{"formula": "Ti4Ru6Bi2SbAs", "sg": "Cm", "xc": "HSE06", "density [g/cm³]": 10.11, "mean distance to the nearest neighbour [Å]": 2.559, "lattice constant a [Å]": 14.19, "lattice constant b [Å]": 4.378, "lattice constant c [Å]": 7.595, "β of the conventional cell [°]": 100.3}
{"formula": "SrCa₂Ir", "sg": "Cmcm", "case": "neutral Sr antisite on the Ca site, 24-atom cell", "xc": "r²SCAN+SOC", "density of states within about 0.4 eV of the Fermi level [states/eV per atom]": 0.522}
{"formula": "Si₄CGe₃ (112̄0)", "sg": "P3m1", "case": "5.5 Å film", "xc": "r²SCAN+rVV10", "remark": "doubtful", "density of states within about 0.2 eV of the Fermi level [states/eV per atom]": 0.190}
{"formula": "VWIr₂", "sg": "Imma", "xc": "r2SCAN", "density of states within about 0.4 eV of the Fermi level [states/eV per atom]": 0.615}